Calculated properties

Formula	Symmetry	Case	Theory	Result
ZnInPS	R3m	Ga substituting for Zn, 1 in 7	MACE-MPA-0 (machine-learned potential)	energy of substitution 0.50 eV
Cu3 Mg3 Y1	-	(0001)-oriented slab, thickness: approx. 9 Å, indexing: ordered cell, substitution: Li for outermost Mg	DFT (r2SCAN)	work function 3.28 eV
monoclinic Ge2 Mo3 Si4	C2, No. 5	-	DFT (PBEsol)	calculated E_gap 0.00 eV
tetragonal Mg1 Sn1 Ti2	P4/mmm, No. 123	-	DFT (PBEsol)	electronic density of states near the Fermi level (within about 0.4 eV) 1.012 states/eV per atom; G_VRH 57.95 GPa; E_VRH 145.2 GPa; second-order elastic constant C11 143.3 GPa; second-order elastic constant C12 74.95 GPa; second-order elastic constant C13 73.96 GPa